{"formula": "anatase TiO2 with 1 Si for Ti in 8 formula units", "case": "(101) film at 0% biaxial strain, space group P-42m", "xc": "PBEsol", "remark": "not checked against measurements", "strain energy relative to the unstrained cell [meV per formula unit]": 0.0, "in-plane stress (σxx + σyy)/2 (tensile positive) [GPa]": 0.0}
{"formula": "the aqueous cleavage of the Si-O bond of Si(OH)3-OH by HF2⁻", "case": "no further explicit waters, etchant at 1 mol/L, associative path", "xc": "ωB97M-V/C-PCM//B3LYP-D4", "remark": "this method missed its lab check; with so few waters the separated reactants lie too high, so the etchant seems too reactive", "ΔG‡(25 °C, largest rise from reactants or any earlier minimum) [kJ mol⁻¹]": 38.9, "log10 of the pseudo-first-order Eyring rate constant per bond in s⁻¹ at 25 °C and 1 mol/L etchant": 6.0}
{"formula": "AB-type thermal ALD process for Rh on Rh(211) (A = Rh(cod)Cp, B = H₂O)", "case": "doses: 10 Pa for 2 s then 100 Pa for 10 s, with 5 s purges, cod: 1,5-cyclooctadiene", "xc": "a mean-field microkinetic model on optB88-vdW//rev-vdW-DF2 (worse than guessing on published processes)", "remark": "this model missed its lab check; every site acts as a step edge in the model; the precursor already loosens a ligand as it lands; the model has no sink for the precursor's carbon, so any that stays limits growth; no growth of Rh, with solid C favoured; that may be false, as this functional puts deposition too far uphill", "net GPC (Rh, 100 °C) [atoms/nm²]": 0.00}
{"formula": "hydroxylated m-ZrO₂(-111) with 4.5 bridging OH/nm²", "case": "reaction O-H* + MoO2Cl2 → O-MoO2Cl* + HCl at a full inhibitor layer of butylphosphonic acid (bound by BuPO3H2 + OH* → PC4H10O3* + H2O; 4.5 per nm²), in-plane cell area 1.33 nm²", "xc": "r2SCAN+rVV10", "remark": "not checked against measurements; from a constrained structure, not a true saddle; the reference layer relaxed to a lower form", "saddle-point energy relative to the isolated reactants [eV]": 2.86, "activation energy Ea referenced to the adsorbed state [eV]": 3.38, "ETS(inhibited) − ETS(uninhibited), each at its best site [eV]": 5.03}
{"formula": "parkerite-type Rh₃Bi₂S₂", "case": "r²SCAN geometry, cell setting with c < b < a", "xc": "LAK + Boltzmann transport with a constant relaxation time", "remark": "the same calculation in r2SCAN missed its lab check on Hall coefficients for a constant mean free path; a component's sign depends on the scattering that is assumed; so anisotropic that a polycrystal's value can lie far from the mean", "directionally averaged low-field Hall coefficient R0 at T = 295 K [×10⁻¹⁰ m³/C]": -1.41}
{"formula": "InGaZnO₄ (amorphous, low density, 4.75 g/cm³)", "case": "O atom (bonded to 1 In and 2 Zn; 3.53 Å from the defect) at an O vacancy holding one H (charge -1; as H on metal; the missing O was bonded to 2 In and 1 Ga; nearest metals Ga at 1.9 Å, In at 2.0 Å, In at 3.1 Å, Zn at 3.1 Å and In at 3.8 Å)", "xc": "r2SCAN", "remark": "not checked against measurements; a learned potential made the glass; it may ionize in a larger cell; metals trap two of the electrons, and in HSE06 such forms are almost never as stable as charge +1; without the cell's charged background, about 0.2 eV higher per unit of positive charge; with the core hole its sign may differ", "initial-state O 1s core-level shift (CLS) from the mean O binding energy in the defect-free film [eV]": -1.02, "initial-state oxygen 1s core-electron binding energy minus that of the same atom without the defect [eV]": -0.43}
{"formula": "amorphous Ga₂O₃ (a-Ga₂O₃)", "case": "Ga atom (bonded to 6 O at 1.93 to 2.22 Å), defect-free quenched configuration #3", "xc": "r2SCAN with semicore states", "remark": "such values missed their lab check; a learned potential made the glass", "quadrupole interaction constant C_Q of the ⁷¹Ga nucleus [MHz]": -17.8}
{"formula": "wurtzite GaN", "sg": "P63mc", "case": "interstitial Rh, net spin 0 μB at charge +3 and 1 μB at charge +2", "xc": "r2SCAN", "ΔQ (+3/+2) [amu^½ Å]": 2.18, "maximum atomic displacement between charge states +3 and +2 [Å]": 0.17}
{"formula": "gas-phase reaction SiCl4(OH2) → SiCl4 + H2O", "xc": "PBE0-D3(BJ)", "remark": "not checked against measurements; a ligand is only loosely held", "bond dissociation enthalpy at 298 K [kJ mol⁻¹]": 3.4, "molar reaction entropy Δ_rS_m at 298 K and 1 bar [J/(mol K)]": 76}
{"formula": "dissociative electron attachment to gas-phase GeCl₄(py) yielding GeCl₄⁻ and pyridine", "case": "py: pyridine", "xc": "PBE0-D3(BJ)//ωB97X-D3(BJ)", "remark": "not checked against measurements", "0 K thermochemical threshold energy [eV]": -1.81}
{"formula": "gas-phase dissociation Ge(allyl)Cl3 → Ge(allyl)Cl2 + Cl", "xc": "B2GP-PLYP-D3(BJ)//ωB97X-D3(BJ)", "remark": "not checked against measurements", "bond dissociation energy at 0 K [eV]": 3.95}
{"formula": "Cl substituting for Al at the IrAl(110)/Ta-terminated WC-type TaN(0001) coincidence interface", "case": "one solute per 1.14 nm² of interface, lattice-matched at 9:16 surface cells with a 5.9° twist, mismatch strain of -0.4% and -4.2% taken up by TaN", "xc": "r2SCAN", "remark": "not checked against measurements; an idealized interface, with no sites tried inside the TaN; the host has moments that may be an artifact; the conductor would break within itself first", "ΔEFS of a substitutional solute, bulk IrAl site to IrAl fracture surface (negative if bound) [eV]": -4.62}
{"formula": "Hf₀.₅Zr₀.₅O₂:Ge (Pca2₁, Ge on 6.25% of cation sites)", "case": "+3% biaxial strain relative to the polar phase's (001) plane, lowest-energy orientation for this phase, one Hf₁₅Zr₁₅Ge₂O₆₄ SQS cell", "xc": "r2SCAN+rVV10", "remark": "not checked against measurements; the best-oriented polar phase is strongly distorted", "shortest pseudocubic lattice parameter [Å]": 4.947, "length of the middle pseudocubic axis [Å]": 5.168, "longest pseudocubic lattice parameter [Å]": 5.436}
{"formula": "4H-silicon carbide", "case": "titanium incorporated on the silicon sublattice paired with a native carbon interstitial, 4H polytype, charge state 0, point group Cs", "xc": "PBEsol at r2SCAN's lattice", "d(C–C) at the defect [Å]": 1.351}
{"formula": "reaction Ti(N(CH3)2)(NH2)(Cp)* → Ti(N(CH3)2)Cp(NH)* + H* on N/Ti-terminated TiN(100)", "xc": "rev-vdW-DF2", "remark": "this method missed its lab check", "activation energy from the adsorbed reactant [eV]": 0.93}
{"formula": "complex formed between Zn(C₂H₅)₂ and CH₃ prior to the gas-phase abstraction yielding Zn(CH₃CH)(C₂H₅) and CH₄", "case": "multiplicity: doublet", "xc": "ωB97M-V//ωB97X-D3(BJ)", "remark": "not checked against measurements", "relative enthalpy at 298 K (vs. separated reactants) [kJ mol⁻¹]": -12.0}
{"formula": "clean Cu₂O(111) surface", "case": "ordered monolayer of the amine C10H6F17N (R-NH2 → RNH2*, R = 1H,1H,2H,2H-perfluorodecyl)", "xc": "BEEF-vdW on rev-vdW-DF2 geometries", "remark": "not checked against measurements; a non-stoichiometric surface may be more stable; a small difference, which magnifies errors; at one density or more, includes a rearrangement of the surface; at one density or more, the reference surface relaxed to a lower form", "differential reaction energy per molecule from 1.61 to 2.15 molecules/nm² (negative = favorable) [eV]": -1.9}
{"formula": "surface reaction Nb(N(CH₃)₂)(ads) → Nb(ads) + N(CH₃)₂(ads) on NbSi₂(10-12) (Si termination)", "xc": "harmonic transition-state theory on r2SCAN+rVV10//rev-vdW-DF2", "remark": "the same calculation in rev-vdW-DF2 missed its lab check on barriers; the surface itself rearranges", "log10 of the reverse reaction rate per site in s⁻¹ at unit coverages and 300 °C": 3.1}
{"formula": "amorphous Al₂O₃ with 7.2×10¹⁴ OH/cm²", "case": "pyridine adsorbed, in-plane cell area 1.11 nm²", "xc": "r2SCAN+rVV10", "remark": "not checked against measurements; includes a surface proton's move; one patch of a glass that a learned potential made; the slab has a lower form", "energy change on adsorption of the intact molecule (negative if bound) [eV]": -1.47}
{"formula": "H₃PO₄-assisted hydrolysis of the Si–O bond in the SiO₂ cluster model SiF₃-OSi(OH)₃ in aqueous solution", "case": "microsolvated by 3 extra waters, 1 mol/L etchant, associative route, not the most favorable path found", "xc": "ωB97M-V/C-PCM//B3LYP-D4", "remark": "this method missed its lab check; rough, as a constrained structure stands in for a saddle", "ΔG‡(25 °C, largest rise from reactants or any earlier minimum) [kJ mol⁻¹]": 58.6}
{"formula": "bare monoclinic HfO2(-111)", "case": "O atom (bonded to C; 5.3 Å above the adsorbate-free surface's top heavy atom) of intact adsorbed Mo(CO)6, coverage 0.76 per nm²", "xc": "r2SCAN+rVV10", "O–C bond length [Å]": 1.14}
{"formula": "Si vacancy near the pseudomorphic Si₀.₅Ge₀.₅/Si(001) interface", "case": "3.4 Å into the Si from interface 1, at a site bonded to 4 Si", "xc": "HSE06", "remark": "one site in one model; the defect moves or rebonds away from this site; this method missed its lab check", "-1/-2 CTL with respect to the VBM of Si [eV]": 0.85, "separation of the Si conduction-band bottom from the -1/-2 charge-state transition level, E_CBM − ε [eV]": 0.28}
{"formula": "monolayer H-MoTe2 on a polar monolayer of CuInP2S6", "case": "√3×√3 on 1×1 cells, rotated by 30°, the polar layer strained to fit", "xc": "r2SCAN+rVV10", "remark": "not checked against measurements", "equi-biaxial in-plane strain ε∥ in CuInP₂S₆ [%]": 0.63, "magnitude of the electrostatic potential step across a lone CuInP2S6 layer on this lattice [V]": 0.488, "biaxial strain of the H-MoTe2 layer [%]": 0}
{"formula": "gas-phase reaction Hf(SiH3)4 → Hf(SiH3)3 + SiH3", "xc": "CCSD(T)//PBE0-D3(BJ)", "remark": "not checked against measurements", "bond dissociation enthalpy at 298 K [kJ mol⁻¹]": 251.7}